Computed values

According to LAK, O vacancy in monoclinic HfO2(010) stack with TiN(001) electrodes and 7.5 extra O per nm² (4.4 angstrom from the electrode's outer atomic plane at interface no. 2, inside monoclinic HfO2, bonding partners 3 Hf, 9.4×10¹³ per square centimetre) (remark: one site in one model) has an electron transfer to the electrode from the defect (QTAIM/Bader), number of electrons of 0.74.
According to LAK, an O vacancy in a stack of monoclinic HfO2(001) between TaN(001) electrodes (8.9 Å from the electrode's outer plane at interface 2, in the monoclinic HfO2, at a site bonded to 3 Hf, 7.5×10¹³ per cm²) (remark: one site in one model; unstable Bader basins) has an electron transfer to the electrode from the defect (QTAIM/Bader), number of electrons of 0.00.